We ran PBEsol on Sc3YN (space group Pm-3m, #221) and found that its electronic density of states near the Fermi level (within about 0.2 eV) is 1.625 states/eV per atom.